First-principles data

HfZrCN (P3m1, trigonal), 2 + 2 superlattice by PBE → computed band gap 0.00 eV